We ran r²SCAN on Y4NiSe3 [Cmmm] and found that its plasma energy ħω_p is 2.03 eV, its root-mean-square Fermi velocity is 2.74 ×10⁵ m/s, its product of resistivity and mean free path is 35.5 ×10⁻¹⁶ Ω m², its minimum unscreened plasma frequency is 1.68 eV, its maximum Drude plasma frequency is 2.29 eV and its ρλ product along the best axis is 28.5 ×10⁻¹⁶ Ω m².
We ran r²SCAN on RuMgAs [#62] and found that its plasma energy ħω_p is 3.36 eV, its root-mean-square Fermi velocity is 3.99 ×10⁵ m/s, its product of resistivity and mean free path is 18.5 ×10⁻¹⁶ Ω m², its minimum unscreened plasma frequency is 2.67 eV, its maximum Drude plasma frequency is 4.42 eV and its ρλ product along the best axis is 10.8 ×10⁻¹⁶ Ω m².